When Ge3N4 (amorphous) is measured, the static permittivity is 8 (CVD film). When Ge<sub>3</sub>N<sub>4</sub> (space group #159) (-1.2% strain applied along the [11-20] axis) is calculated with DFT (PBEsol), the low-frequency dielectric constant is 10.0.
We ran DFT (PBEsol) on CsCuC<sub>2</sub> (space group #131) (+1.5% axial strain along [110] at fixed cross-section) and found that its low-frequency dielectric constant is 7.2.
When Al<sub>5</sub>As<sub>2</sub>P<sub>3</sub> (space group #160) ((0001) biaxial strain, ε<sub>∥</sub> = +1.5%, ε<sub>⊥</sub> = 0) is calculated with r2SCAN meta-GGA, the low-frequency dielectric constant is 10.0.
We ran r2SCAN meta-GGA on RbInC2O6 (space group R-3) and found that its low-frequency dielectric constant is 6.9.
When NaAg2BiBr3Cl3 (space group P1) is calculated with DFT (PBEsol), the low-frequency dielectric constant is 12.7.
When Ba<sub>4</sub>MgS<sub>5</sub> (space group #166) is calculated with r2SCAN meta-GGA, the low-frequency dielectric constant is 22.9.
Experiment gives unstrained Bi2O3 (P21/c) a static permittivity of 40. We ran DFT (PBEsol) on HP-Bi2O3 (space group P31c) (-1.6% biaxial strain in the (0001) plane) and found that its low-frequency dielectric constant is 55.7.
We ran DFT (PBEsol) on Zn8SeTe7 (space group P-42m) (remark: doubtful) and found that its low-frequency dielectric constant is 11.5.
We ran r2SCAN meta-GGA on MgZn<sub>3</sub>S<sub>3</sub>Se (space group #8) and found that its low-frequency dielectric constant is 8.2.
When BaSrNBr (space group #160) is calculated with DFT (PBEsol), the low-frequency dielectric constant is 16.8.
We ran DFT (PBEsol) on LiNbOsSn (space group F-43m) and found that its low-frequency dielectric constant is 45.1.
In the lab, unstrained LiNbO3 (R3c) shows a static permittivity of 28 (single crystal, along polar axis). When ilmenite-type LiNbO<sub>3</sub> (space group #148) ((0001) biaxial strain, ε<sub>∥</sub> = +1%, ε<sub>⊥</sub> = 0) is calculated with DFT (PBEsol), the low-frequency dielectric constant is 24.4.